First-principles data

We ran SevenNet-l3i5 (machine-learned potential) on CoSnZn2 (#194) (remark: without LO-TO splitting) and found that its highest-frequency Γ mode without LO–TO splitting is 221 cm⁻¹.
We ran PBEsol on Al3Pt2 (#194) (under 6 GPa) and found that its mean atomic volume is 16.2 Å³ per atom.